Simulation summary

Task: estimate the r2SCAN with HSE06 band edges result for F on O's site in Ba2BiO4 (space group P1) (site 1a at 0.63 0.63 0.18, in the growth that favours it most) (remark: further charges may be stable).
Answer: defect formation energy at mid-gap 0.56 eV